Relaxed structures from a DFT study of a P vacancy near the interface of HfO2 on In-terminated InP(001)

They can include metastable forms and reference structures, such as a clean host or a free molecule. Learned potentials proposed many of the starting structures, and made any amorphous part.

A periodic cell (H2Hf40In48O91P39, net moment 1 μB), relaxed in r2SCAN:
220
Lattice="11.8136 0 0 0 11.8136 0 -0.8021 0.7051 27.9106" pbc="T T T"
In 9.04 5.675 0.228
In 5.111 9.218 0.233
O 1.438 1.45 0.258
In 11.754 8.914 0.337
In 11.668 3.252 0.55
In 8.911 0.261 0.723
H 10.05 10.66 0.907
In 2.793 0.105 1.228
P 7.042 4.673 1.58
P 1.524 4.936 1.575
P 7.02 10.521 1.609
P 10.106 7.505 1.652
P 4.413 1.892 1.856
P 10.21 1.91 2.137
P 1.311 10.173 2.121
In 5.47 6.343 3.149
In 8.55 9.049 3.058
In 2.797 3.372 3.195
In 11.693 6.156 3.181
In 3.195 8.612 3.199
In 5.781 0.188 3.275
In 8.489 3.355 3.322
In 11.631 0.132 3.373
P 1.355 1.741 4.643
P 7.164 7.583 4.648
P 10.144 4.729 4.699
P 1.342 7.565 4.722
P 4.242 10.507 4.685
P 10.039 10.458 4.662
P 7.19 1.697 4.764
P 4.264 4.711 4.752
In 2.755 0.198 6.143
In 11.587 3.141 6.123
In 11.607 9.049 6.127
In 8.663 0.164 6.188
In 5.679 3.162 6.203
In 2.719 6.086 6.245
In 8.64 6.153 6.186
In 5.721 9.058 6.179
P 10.145 1.642 7.648
P 1.234 10.556 7.627
P 4.188 1.689 7.657
P 1.208 4.608 7.659
P 7.157 4.648 7.67
P 4.206 7.599 7.681
P 10.127 7.61 7.654
P 7.196 10.506 7.676
In 8.632 3.117 9.098
In 2.685 3.156 9.125
In -0.253 6.105 9.131
In 2.675 9.056 9.129
In 5.679 11.997 9.068
In 5.649 6.102 9.168
In 8.656 9.029 9.175
In -0.235 11.972 9.182
P 4.182 10.562 10.544
P 7.15 1.617 10.572
P 1.215 1.711 10.627
P 10.085 4.603 10.574
P 4.088 4.667 10.642
P 1.183 7.592 10.64
P 7.161 7.55 10.641
P 10.151 10.436 10.701
In 5.583 3.085 11.947
In 5.635 9.078 12.006
In 2.72 12.033 12.016
In -0.205 3.254 12.108
In 8.609 6.002 12.101
In 8.596 11.908 12.06
In 2.568 6.125 12.195
In -0.287 8.906 12.306
P 10.046 1.695 13.432
P 7.022 4.51 13.445
P 4.146 7.707 13.53
P 1.343 10.542 13.517
P 4.198 1.649 13.576
P 7.073 10.486 13.57
P 10.007 7.327 13.739
P 0.99 4.787 13.754
In 2.853 3.431 14.718
In 11.379 11.859 14.706
In 8.338 2.878 14.85
In 5.63 6.11 14.792
In 8.408 8.867 15.003
In 2.986 9.364 15.078
In 5.787 12.095 15.06
O 10.178 10.191 15.181
O 3.99 5.072 15.611
In 10.975 6 15.795
O 7.225 1.487 15.944
O 9.483 4.309 15.915
O 7.096 7.144 15.904
O 4.474 10.627 16.014
H 2.144 8.901 16.506
O -0.442 7.933 16.747
O 2.482 3.07 16.774
O -0.23 11.834 16.778
O 0.896 5.637 17.14
Hf 10.679 9.862 17.065
O 8.595 9.053 17.168
Hf 3.074 5.09 17.417
O 5.034 1.159 17.611
O 6.948 3.621 17.71
Hf 8.875 4.09 17.808
O 6.792 11.241 17.793
O 9.076 2.05 17.929
O 2.96 7.091 17.855
Hf 7.151 7.389 17.886
O -0.053 2.818 17.989
O 10.202 5.765 17.955
Hf 4.81 10.858 17.951
Hf 7.071 1.519 18.159
Hf 3.353 2.009 18.224
Hf 0.942 7.542 18.23
O 5.783 8.804 18.253
O 0.566 9.542 18.329
Hf 10.895 1.087 18.393
O 4.346 3.859 18.354
O 5.438 6.313 18.407
O 9.734 11.121 18.366
O 2.894 11.776 18.404
Hf 0.017 4.551 18.824
O 7.794 5.589 18.976
Hf 8.07 10.17 19.032
O 1.992 4.847 19.213
Hf 4.204 7.664 19.425
O 8.458 7.969 19.408
Hf 5.926 4.555 19.478
O 3.948 9.768 19.527
O 9.876 4.136 19.628
O 0.411 11.896 19.625
Hf 1.83 10.441 19.664
O 6.267 2.582 19.861
O -0.25 6.858 19.893
O 2.106 8.179 19.945
O 7.693 12.262 19.913
Hf 9.469 6.321 20.029
O 3.042 2.464 20.139
O 10.352 1.493 20.534
O 4.103 5.563 20.549
O 6.745 9.803 20.623
O 9.441 10.078 20.632
O 4.968 12.1 20.661
O 0.258 4.063 20.816
Hf 2.271 4.288 21.16
Hf 10.874 11.445 21.232
O 0.487 9.876 21.327
Hf 6.734 1.391 21.42
O 4.795 7.972 21.39
Hf 4.92 10.211 21.423
Hf 10.19 3.287 21.507
O 6.433 4.987 21.532
O 2.784 11.083 21.473
Hf 3.353 1.248 21.744
Hf 0.929 7.781 21.695
O 9.254 5.213 21.756
O 8.2 2.734 22.079
Hf 8.138 9.871 22.136
O 1.929 2.651 22.291
O 1.779 5.975 22.337
Hf 4.942 6.121 22.372
O 4.968 2.098 22.525
O 8.085 7.951 22.528
O 6.659 11.393 22.613
O 0.36 12.228 22.585
O 9.6 11.21 22.845
O -0.527 7.711 22.928
O 2.262 8.75 22.954
O 3.834 4.509 23.154
Hf 7.799 4.612 23.189
Hf 1.563 10.662 23.232
O 11.124 3.37 23.324
O 4.557 10.172 23.402
O 2.681 0.723 23.716
Hf 0.699 1.999 23.846
O 6.433 6.04 23.911
O 3.955 6.783 24.181
O 6.529 3.242 24.324
O 8.998 5.962 24.331
O 7.955 9.827 24.271
O -0.137 10.025 24.28
Hf 4.611 2.992 24.415
Hf 2.116 5.65 24.388
Hf 7.943 7.74 24.521
Hf 6.177 10.87 24.622
O 8.894 3.443 24.664
O 1.874 3.603 24.67
O 10.762 0.944 24.777
O 0.085 5.915 24.827
O 5.869 8.456 24.827
Hf 3.643 8.815 24.764
Hf 9.803 10.807 24.823
O 5.205 0.9 24.933
Hf -0.207 8.057 24.898
O 2.36 10.371 25.102
Hf 10.328 4.709 25.225
O 1.869 7.605 25.22
O 7.892 11.981 25.325
O 9.714 8.573 25.384
Hf 7.747 2.11 25.648
Hf 3.352 12.088 25.734
O 1.309 1.292 25.802
Hf 5.388 6.547 25.772
O 4.996 4.597 25.997
O 4.72 10.424 26.045
O 3.644 2.39 26.286
O -0.286 3.401 26.303
O 7.234 6.92 26.425
O 2.275 5.198 26.584
Hf -0.652 1.174 26.683
Hf 1.8 3.241 26.663
O 3.982 7.758 26.778
O 10.623 11.055 26.757
O 9.312 1.892 26.992
O 9.683 5.19 27.147
O 0.191 8.261 27.066
O 6.721 2.305 27.346
In 1.907 7.106 27.394
O 3.081 11.648 27.68
In 5.138 3.534 27.868

A periodic cell (H2Hf40In48O91P39, charge +1), relaxed in r2SCAN:
220
Lattice="11.8136 0 0 0 11.8136 0 -0.8021 0.7051 27.9106" pbc="T T T"
In 5.21 9.144 0.133
In 9.076 5.642 0.206
O 1.435 1.446 0.255
In 11.708 8.896 0.311
In 11.627 3.198 0.523
In 8.857 0.217 0.647
H 9.878 10.557 0.752
In 2.791 0.056 1.18
P 7.092 4.593 1.546
P 1.479 4.887 1.549
P 10.097 7.473 1.643
P 6.943 10.419 1.593
P 4.395 1.848 1.831
P 10.163 1.835 2.097
P 1.234 10.198 2.08
In 8.534 8.995 3.046
In 5.613 6.196 3.101
In 3.098 8.657 3.133
In 2.766 3.33 3.16
In 11.677 6.116 3.17
In 5.715 0.128 3.267
In 8.497 3.284 3.329
In 11.601 0.13 3.379
P 1.33 1.729 4.635
P 7.134 7.561 4.636
P 10.005 10.434 4.637
P 7.152 1.643 4.732
P 4.243 4.707 4.684
P 10.123 4.698 4.684
P 1.33 7.544 4.685
P 4.182 10.472 4.68
In 2.722 0.185 6.145
In 11.571 3.128 6.126
In 11.59 9.031 6.101
In 5.66 3.149 6.163
In 2.715 6.081 6.219
In 8.621 6.121 6.178
In 5.677 9.036 6.17
In 8.636 11.95 6.18
P 10.121 1.621 7.628
P 4.17 1.686 7.628
P 1.204 4.604 7.633
P 7.131 4.622 7.646
P 10.11 7.592 7.626
P 1.205 10.536 7.611
P 4.185 7.577 7.673
P 7.166 10.48 7.655
In 5.662 11.992 9.047
In 8.616 3.101 9.085
In 2.672 3.151 9.112
In 11.55 6.095 9.113
In 2.655 9.044 9.12
In 5.637 6.082 9.159
In 8.641 9.014 9.157
In -0.255 11.959 9.171
P 4.167 10.557 10.523
P 7.133 1.606 10.555
P 1.2 1.702 10.606
P 10.073 4.593 10.552
P 4.075 4.656 10.632
P 7.151 7.536 10.623
P 1.167 7.581 10.626
P 10.134 10.423 10.683
In 5.576 3.079 11.938
In 5.626 9.074 11.985
In 8.587 11.903 12.044
In 2.708 12.03 12.001
In -0.215 3.248 12.094
In 8.605 5.995 12.089
In 2.557 6.122 12.185
In -0.298 8.901 12.294
P 10.034 1.691 13.418
P 7.017 4.506 13.435
P 4.14 7.705 13.513
P 1.333 10.538 13.501
P 4.187 1.646 13.562
P 7.068 10.479 13.551
P 0.982 4.781 13.743
P 10 7.323 13.729
In 2.851 3.434 14.711
In 11.373 11.858 14.692
In 8.339 2.884 14.845
In 5.629 6.114 14.778
In 8.404 8.866 14.993
In 5.791 12.098 15.032
In 2.985 9.368 15.061
O 10.174 10.189 15.174
O 3.989 5.078 15.602
In 10.981 6.001 15.783
O 7.219 1.491 15.936
O 9.486 4.316 15.914
O 7.09 7.147 15.899
O 4.476 10.635 15.995
H 2.155 8.911 16.5
O -0.439 7.935 16.743
O 2.485 3.079 16.769
O -0.233 11.838 16.766
O 0.899 5.641 17.136
Hf 10.679 9.863 17.056
O 8.592 9.056 17.163
Hf 3.076 5.098 17.407
O 5.034 1.166 17.613
O 6.951 3.629 17.705
Hf 8.878 4.096 17.805
O 6.792 11.246 17.788
O 9.08 2.057 17.921
O 2.962 7.1 17.853
Hf 7.153 7.395 17.88
Hf 4.811 10.865 17.929
O -0.04 2.82 17.992
O 10.209 5.77 17.962
Hf 7.071 1.527 18.146
Hf 3.352 2.017 18.22
Hf 0.944 7.548 18.226
O 5.783 8.809 18.248
O 0.57 9.548 18.324
Hf 10.896 1.09 18.38
O 4.346 3.869 18.354
O 5.439 6.321 18.41
O 9.736 11.124 18.359
O 2.894 11.783 18.398
Hf 0.023 4.554 18.82
O 7.796 5.595 18.974
Hf 8.074 10.176 19.021
O 1.996 4.865 19.212
Hf 4.208 7.676 19.417
O 8.463 7.976 19.405
Hf 5.928 4.565 19.474
O 3.955 9.781 19.521
O 9.881 4.137 19.63
O 0.408 11.9 19.619
Hf 1.833 10.45 19.655
O 6.27 2.595 19.858
O -0.242 6.871 19.9
O 2.112 8.191 19.945
O 7.697 12.273 19.904
Hf 9.476 6.329 20.02
O 3.036 2.471 20.138
O 10.355 1.504 20.536
O 4.112 5.56 20.564
O 6.751 9.812 20.62
O 9.448 10.089 20.628
O 4.975 12.119 20.671
O 0.267 4.071 20.817
Hf 2.28 4.303 21.153
Hf 10.881 11.459 21.226
O 0.498 9.886 21.336
Hf 6.747 1.406 21.407
O 4.794 7.98 21.391
Hf 4.925 10.223 21.404
Hf 10.203 3.298 21.505
O 6.442 5.016 21.543
O 2.79 11.095 21.469
Hf 3.363 1.263 21.741
Hf 0.935 7.786 21.689
O 9.266 5.224 21.758
O 8.205 2.753 22.075
Hf 8.146 9.876 22.127
O 1.953 2.676 22.307
O 1.801 5.99 22.347
Hf 4.952 6.137 22.378
O 4.973 2.124 22.527
O 8.08 7.956 22.532
O 6.68 11.411 22.605
O 0.374 12.251 22.578
O 9.609 11.215 22.842
O -0.515 7.715 22.93
O 2.27 8.755 22.967
O 3.853 4.539 23.179
Hf 7.806 4.629 23.181
Hf 1.568 10.677 23.217
O -0.658 3.4 23.336
O 4.575 10.179 23.388
O 2.691 0.732 23.721
Hf 0.725 2.013 23.852
O 6.439 6.053 23.944
O 3.97 6.8 24.229
O 6.534 3.261 24.337
O 9.014 5.972 24.336
O 7.962 9.835 24.271
O -0.123 10.036 24.278
Hf 4.615 3.002 24.413
Hf 2.144 5.657 24.395
Hf 7.957 7.748 24.521
O 8.913 3.446 24.627
Hf 6.196 10.901 24.595
O 1.927 3.604 24.692
Hf 3.653 8.842 24.739
O 10.793 0.95 24.766
O 0.119 5.927 24.829
Hf 9.817 10.808 24.811
O 5.194 0.91 24.92
Hf -0.183 8.069 24.892
O 5.868 8.463 24.85
O 2.373 10.385 25.09
Hf 10.365 4.7 25.175
O 1.899 7.616 25.26
O 7.908 12.006 25.304
O 9.733 8.585 25.375
Hf 7.776 2.13 25.627
Hf 3.353 12.094 25.734
O 1.343 1.289 25.822
Hf 5.405 6.567 25.791
O 5.014 4.618 26.018
O 4.746 10.445 26.018
O 3.664 2.383 26.329
O -0.256 3.399 26.276
O 7.242 6.942 26.439
O 2.315 5.212 26.604
Hf -0.636 1.174 26.67
Hf 1.812 3.256 26.684
O 10.621 11.064 26.753
O 3.989 7.908 26.916
O 9.336 1.915 26.978
O 9.688 5.154 27.112
O 0.176 8.259 27.068
O 6.726 2.261 27.333
In 1.868 7.094 27.421
O 3.079 11.494 27.684
In 5.13 3.488 27.849

A periodic cell (H2Hf40In48O91P39, charge +1), relaxed in r2SCAN:
220
Lattice="11.8136 0 0 0 11.8136 0 -0.8021 0.7051 27.9106" pbc="T T T"
O 1.438 1.514 0.248
In 9.132 5.686 0.182
In 11.712 8.928 0.3
In 5.035 9.157 0.261
In 11.663 3.241 0.512
In 8.863 0.226 0.647
H 9.923 10.587 0.794
In 2.776 0.142 1.201
P 7.212 4.517 1.519
P 1.507 4.925 1.554
P 10.123 7.501 1.65
P 6.956 10.461 1.562
P 4.43 1.884 1.859
P 10.202 1.855 2.063
P 1.172 10.308 2.055
In 3.103 8.809 2.948
In 8.562 9.066 3.002
In 2.786 3.363 3.153
In 11.72 6.157 3.173
In 5.779 0.155 3.263
In 5.992 5.886 3.286
In 11.595 0.191 3.394
In 8.598 3.26 3.36
P 1.362 1.764 4.642
P 1.424 7.615 4.608
P 7.208 7.612 4.644
P 4.213 10.496 4.642
P 10.028 10.46 4.644
P 4.272 4.707 4.707
P 10.178 4.735 4.698
P 7.194 1.667 4.753
In 2.762 0.203 6.125
In 11.617 3.161 6.142
In -0.158 9.06 6.061
In 5.699 3.15 6.196
In 2.753 6.157 6.198
In 8.686 6.156 6.203
In 5.677 9.058 6.155
In 8.667 11.966 6.197
P 10.157 1.647 7.632
P 4.196 1.694 7.636
P 1.257 4.654 7.619
P 7.172 4.653 7.647
P 10.178 7.635 7.62
P 7.185 10.489 7.647
P 1.243 10.563 7.601
P 4.221 7.607 7.684
In 8.65 3.124 9.089
In 2.706 3.182 9.106
In -0.221 6.122 9.116
In 8.678 9.037 9.149
In 2.681 9.075 9.123
In 5.692 12.002 9.053
In 5.674 6.104 9.165
In -0.221 11.98 9.169
P 10.108 4.619 10.55
P 4.193 10.578 10.531
P 7.163 1.625 10.552
P 1.232 1.729 10.598
P 4.107 4.679 10.631
P 1.2 7.608 10.631
P 7.188 7.56 10.62
P 10.163 10.446 10.681
In 5.601 3.095 11.939
In 5.656 9.091 11.987
In 8.612 11.92 12.048
In 2.731 12.056 12.004
In -0.186 3.267 12.094
In 8.632 6.012 12.091
In 2.586 6.14 12.187
In -0.274 8.922 12.3
P 10.059 1.711 13.417
P 7.041 4.523 13.433
P 4.168 7.723 13.512
P 1.354 10.564 13.503
P 4.212 1.666 13.566
P 7.088 10.5 13.556
P 1.007 4.802 13.739
P 10.02 7.343 13.733
In 2.87 3.451 14.713
In 11.388 11.874 14.7
In 8.353 2.891 14.846
In 5.646 6.123 14.783
In 8.418 8.882 15
In 5.802 12.11 15.048
In 3.002 9.382 15.061
O 10.187 10.206 15.178
O 4.003 5.095 15.609
In 10.978 6.02 15.797
O 7.231 1.506 15.943
O 9.488 4.327 15.917
O 7.104 7.159 15.904
O 4.484 10.649 16.006
H 2.151 8.904 16.48
O 2.492 3.094 16.769
O -0.443 7.951 16.753
O -0.23 11.856 16.773
O 0.9 5.658 17.138
Hf 10.685 9.882 17.064
O 8.597 9.075 17.167
Hf 3.08 5.114 17.412
O 5.038 1.18 17.617
O 6.949 3.639 17.716
Hf 8.877 4.109 17.809
O 6.796 11.261 17.798
O 9.08 2.07 17.931
O 2.965 7.114 17.859
Hf 7.152 7.408 17.885
Hf 4.815 10.877 17.945
O -0.041 2.837 17.993
O 10.206 5.783 17.961
Hf 7.074 1.54 18.159
Hf 3.356 2.031 18.222
Hf 0.946 7.563 18.231
O 5.782 8.823 18.249
O 0.581 9.565 18.321
Hf 10.9 1.107 18.389
O 4.347 3.884 18.36
O 5.44 6.335 18.418
O 9.742 11.138 18.372
O 2.898 11.797 18.404
Hf 0.021 4.571 18.823
O 7.796 5.608 18.979
Hf 8.076 10.186 19.03
O 1.995 4.875 19.212
Hf 4.207 7.692 19.427
O 8.46 7.989 19.407
Hf 5.928 4.576 19.481
O 3.957 9.795 19.532
O 9.879 4.153 19.632
O 0.412 11.917 19.627
Hf 1.835 10.464 19.662
O 6.269 2.604 19.871
O -0.245 6.883 19.897
O 2.11 8.204 19.95
O 7.698 12.282 19.919
Hf 9.473 6.342 20.026
O 3.039 2.485 20.139
O 10.354 1.517 20.538
O 4.108 5.581 20.566
O 6.745 9.824 20.622
O 9.445 10.093 20.637
O 4.971 12.128 20.675
O 0.262 4.087 20.819
Hf 2.274 4.317 21.155
Hf 10.874 11.468 21.229
O 0.492 9.9 21.333
Hf 6.74 1.406 21.418
O 4.792 8 21.401
Hf 4.925 10.236 21.431
Hf 10.192 3.31 21.505
O 6.435 5.026 21.547
O 2.789 11.103 21.479
Hf 3.353 1.271 21.741
Hf 0.929 7.803 21.694
O 9.255 5.233 21.759
O 8.198 2.759 22.081
Hf 8.135 9.889 22.134
O 1.942 2.684 22.3
O 1.798 6.004 22.344
Hf 4.947 6.155 22.383
O 4.964 2.126 22.533
O 8.07 7.967 22.534
O 6.648 11.398 22.623
O 0.366 12.259 22.582
O 9.592 11.243 22.839
O -0.531 7.729 22.925
O 2.249 8.766 22.976
O 3.852 4.551 23.181
Hf 7.795 4.64 23.186
Hf 1.563 10.687 23.225
O -0.669 3.416 23.335
O 4.548 10.186 23.418
O 2.684 0.749 23.724
Hf 0.718 2.023 23.85
O 6.433 6.073 23.944
O 3.969 6.822 24.224
O 6.516 3.271 24.341
O 9.007 5.98 24.331
O 7.963 9.842 24.273
O -0.139 10.048 24.27
Hf 4.602 3.002 24.404
Hf 2.142 5.678 24.392
Hf 7.953 7.757 24.523
O 8.896 3.458 24.63
Hf 6.172 10.87 24.637
O 1.921 3.621 24.674
O 10.779 0.968 24.765
O 0.115 5.942 24.81
Hf 3.636 8.853 24.782
Hf 9.804 10.825 24.808
O 5.189 0.899 24.937
Hf -0.193 8.081 24.889
O 5.875 8.499 24.869
Hf 10.369 4.705 25.147
O 2.346 10.399 25.106
O 1.886 7.631 25.258
O 7.893 12 25.318
O 9.726 8.587 25.386
Hf 7.764 2.129 25.622
Hf 3.346 12.097 25.746
O 1.33 1.308 25.816
Hf 5.397 6.582 25.799
O 5.008 4.637 26.042
O 4.702 10.435 26.08
O 3.658 2.402 26.32
O -0.264 3.407 26.252
O 7.242 6.946 26.444
O 2.292 5.23 26.594
Hf -0.642 1.193 26.666
Hf 1.806 3.278 26.66
O 10.611 11.082 26.74
O 3.982 7.862 26.889
O 9.326 1.92 26.972
O 9.725 5.183 27.099
O 0.18 8.281 27.069
O 6.726 2.272 27.33
In 1.883 7.122 27.421
O 3.047 11.594 27.699
In 5.11 3.464 27.829

A periodic cell (H2Hf40In48O91P39, charge +2, net moment 1 μB), relaxed in r2SCAN:
220
Lattice="11.8136 0 0 0 11.8136 0 -0.8021 0.7051 27.9106" pbc="T T T"
In 5.201 9.177 0.106
O 1.458 1.493 0.239
In 9.121 5.658 0.176
In 11.668 8.881 0.255
In 11.652 3.22 0.497
In 8.854 0.218 0.609
H 9.815 10.526 0.656
In 2.803 0.103 1.159
P 7.207 4.488 1.523
P 1.493 4.912 1.559
P 10.098 7.484 1.648
P 6.933 10.429 1.613
P 4.415 1.869 1.849
P 1.123 10.326 2.001
P 10.183 1.827 2.056
In 8.548 9.022 3.041
In 2.758 3.336 3.155
In 11.665 6.101 3.159
In 5.738 0.16 3.266
In 5.99 5.836 3.305
In 11.57 0.194 3.413
In 8.576 3.219 3.364
In 2.741 9.008 3.408
P 1.34 1.749 4.66
P 4.243 4.683 4.712
P 10.14 4.7 4.71
P 7.179 7.58 4.663
P 10.007 10.449 4.654
P 7.163 1.643 4.767
P 1.253 7.503 4.766
P 4.229 10.547 4.761
In 2.712 0.236 6.212
In 5.67 3.134 6.212
In 11.588 3.142 6.162
In 8.655 6.123 6.225
In 5.68 9.016 6.215
In 11.546 9.055 6.166
In 8.644 11.953 6.215
In 2.753 6.098 6.263
P 10.132 1.631 7.647
P 1.204 10.55 7.635
P 4.181 1.702 7.682
P 1.227 4.62 7.653
P 7.14 4.632 7.665
P 4.195 7.588 7.715
P 10.108 7.598 7.68
P 7.173 10.478 7.674
In 8.627 3.109 9.108
In -0.24 6.104 9.148
In 5.676 11.991 9.08
In 2.681 3.174 9.156
In 5.654 6.085 9.196
In 8.637 9.026 9.202
In 2.653 9.065 9.154
In -0.253 11.976 9.204
P 4.174 10.566 10.543
P 7.145 1.616 10.569
P 1.208 1.715 10.625
P 10.084 4.604 10.564
P 1.178 7.597 10.649
P 4.086 4.674 10.661
P 7.152 7.546 10.653
P 10.141 10.436 10.703
In 5.588 3.088 11.956
In 5.629 9.087 12.013
In 2.718 12.045 12.02
In -0.206 3.263 12.111
In 8.619 6.005 12.107
In 8.596 11.916 12.066
In 2.568 6.142 12.214
In -0.29 8.917 12.318
P 10.045 1.708 13.424
P 7.03 4.519 13.442
P 4.147 7.72 13.536
P 1.345 10.551 13.511
P 4.197 1.659 13.571
P 7.074 10.497 13.563
P 10.01 7.34 13.736
P 0.988 4.797 13.752
In 2.858 3.446 14.711
In 11.386 11.877 14.694
In 5.645 6.126 14.788
In 8.354 2.902 14.851
In 8.415 8.885 14.996
In 5.799 12.118 15.047
In 2.991 9.384 15.078
O 10.185 10.208 15.168
O 3.998 5.089 15.595
In 10.992 6.02 15.785
O 7.237 1.507 15.935
O 9.499 4.339 15.911
O 7.108 7.165 15.897
O 4.487 10.648 15.997
H 2.156 8.941 16.517
O -0.426 7.957 16.735
O 2.492 3.096 16.767
O -0.218 11.857 16.763
O 0.91 5.662 17.131
Hf 10.692 9.884 17.052
O 8.607 9.077 17.162
Hf 3.087 5.116 17.4
O 5.049 1.183 17.596
O 6.964 3.649 17.698
Hf 8.892 4.117 17.802
O 2.977 7.118 17.845
O 6.806 11.264 17.784
O 9.092 2.077 17.915
Hf 7.166 7.413 17.878
Hf 4.826 10.881 17.929
O -0.039 2.848 17.979
O 10.221 5.794 17.96
Hf 7.086 1.546 18.138
Hf 3.369 2.035 18.209
Hf 0.959 7.57 18.216
O 5.794 8.827 18.244
O 4.36 3.888 18.345
O 0.576 9.569 18.324
Hf 10.91 1.113 18.371
O 5.452 6.339 18.402
O 9.752 11.145 18.359
O 2.909 11.803 18.393
Hf 0.034 4.577 18.815
O 7.809 5.614 18.971
Hf 8.089 10.195 19.014
O 2.008 4.883 19.203
Hf 4.22 7.695 19.408
O 8.474 7.995 19.403
Hf 5.942 4.582 19.461
O 3.967 9.8 19.517
O 9.892 4.16 19.628
Hf 1.845 10.473 19.644
O 0.424 11.926 19.614
O 6.282 2.612 19.85
O -0.227 6.893 19.894
O 2.125 8.211 19.935
O 7.715 12.291 19.899
Hf 9.489 6.352 20.015
O 3.051 2.492 20.127
O 10.365 1.526 20.529
O 4.123 5.582 20.556
O 6.764 9.83 20.613
O 9.464 10.1 20.623
O 4.99 12.137 20.659
O 0.28 4.09 20.812
Hf 2.294 4.323 21.139
Hf 10.89 11.479 21.211
O 0.509 9.907 21.328
Hf 6.765 1.422 21.395
O 4.808 8.002 21.385
Hf 4.938 10.241 21.394
Hf 10.214 3.319 21.494
O 6.456 5.039 21.536
O 2.802 11.117 21.46
Hf 3.377 1.28 21.722
Hf 0.942 7.808 21.669
O 9.28 5.246 21.756
O 8.215 2.775 22.068
Hf 8.159 9.891 22.117
O 1.969 2.695 22.295
O 1.814 6.014 22.333
Hf 4.967 6.161 22.364
O 4.986 2.143 22.516
O 8.089 7.972 22.531
O 6.69 11.427 22.598
O 0.381 12.271 22.568
O 9.617 11.24 22.829
O -0.513 7.737 22.912
O 2.281 8.775 22.953
O 3.868 4.563 23.172
Hf 7.817 4.654 23.166
Hf 1.577 10.696 23.2
O -0.643 3.43 23.333
O 4.582 10.203 23.379
O 2.703 0.755 23.708
Hf 0.741 2.033 23.831
O 6.45 6.077 23.942
O 3.983 6.823 24.219
O 6.539 3.288 24.335
O 9.026 5.995 24.336
O 7.98 9.855 24.263
O -0.115 10.055 24.265
Hf 4.627 3.014 24.386
Hf 2.158 5.683 24.369
Hf 7.968 7.77 24.516
O 8.922 3.465 24.608
Hf 6.209 10.915 24.583
O 1.941 3.63 24.673
Hf 3.662 8.864 24.719
O 10.798 0.976 24.753
O 0.136 5.948 24.806
O 5.882 8.495 24.848
Hf 9.829 10.833 24.792
O 5.202 0.93 24.908
Hf -0.178 8.085 24.867
Hf 10.389 4.713 25.133
O 2.38 10.405 25.078
O 1.906 7.642 25.24
O 7.92 12.028 25.289
O 9.746 8.607 25.384
Hf 7.791 2.15 25.607
Hf 3.359 12.114 25.711
O 1.352 1.316 25.804
Hf 5.417 6.584 25.777
O 5.034 4.642 26.043
O 4.752 10.473 26.01
O 3.675 2.405 26.325
O -0.247 3.423 26.262
O 7.247 6.966 26.446
Hf -0.623 1.201 26.649
O 2.321 5.239 26.598
Hf 1.821 3.288 26.655
O 10.641 11.089 26.742
O 3.995 7.922 26.906
O 9.349 1.94 26.967
O 9.72 5.171 27.093
O 0.183 8.264 27.058
O 6.735 2.249 27.321
In 1.894 7.129 27.388
O 3.074 11.533 27.671
In 5.119 3.451 27.816
